Simulation summary

[r²SCAN] a-In–Ga–Zn–O with cation ratio In:Ga:Zn = 1:3:2, In atom (neighbours O at 2.05, 2.11, 2.13 and 2.22 Å; nearest metal Ga at 3.11 Å; 2.06 Å from the defect) at an O vacancy with one H 2.4 Å away (charge 0; as H on metal; the missing O was bonded to 2 In, 1 Ga and 1 Zn; the metals nearest to the vacant site are In at 2.0 Å, In at 2.1 Å, Ga at 2.2 Å, Zn at 2.5 Å and Zn at 3.6 Å) (remark: a learned potential made the glass; this form is never the stable one in HSE06): net s spin on the atom (in its PAW sphere) = 0.025 electrons, net p spin on the atom (in its PAW sphere) = 0.021 electrons, net d spin on the atom (in its PAW sphere) = 0.006 electrons
[r²SCAN] monoclinic HfO2 [P21/c], tungsten in an interstitial position (W_i), spin magnetic moments of 0 and 1 μB in charge states +4 and +3, respectively (remark: the spin is unsure; a lower electronic state was found; from an extrapolated curve; such barriers missed their lab check, and real ones can be far lower): classical capture barrier from the configuration-coordinate curves (electron capture at charge +4) = 1.32 eV